DFT results

- AlH₃Cl* dissociation to AlH₂Cl* + H* at the (111) surface of copper: RPBE//rev-vdW-DF2 (remark: this method puts whole depositions too far uphill) reaction energy E_rxn, non-interacting separate adsorbates -0.07 eV
- elementary step C₂H₄* → CH₂CH* + H* on CH-covered Ir(111) with 7.8 preadsorbed CH per nm², in-plane cell area 1.03 nm²: optB88-vdW//rev-vdW-DF2 (remark: not checked against measurements) reaction energy E_rxn, non-interacting separate adsorbates 0.08 eV
- dissociation of adsorbed WCl₂ into WCl* and Cl* on Si-terminated t-WSi₂(112) (tetragonal): r2SCAN+rVV10//rev-vdW-DF2 (remark: this method puts whole depositions too far uphill) reaction energy E_rxn, non-interacting separate adsorbates -0.39 eV
- the reaction Al(CH3CH(CH3)O)(N(CH3)2)* → Al(N(CH3)2)* + CH3CH(CH3)O* on Al-terminated Al3Ti(110): r2SCAN+rVV10//rev-vdW-DF2 (remark: this method puts whole depositions too far uphill) reaction energy E_rxn, non-interacting separate adsorbates 0.71 eV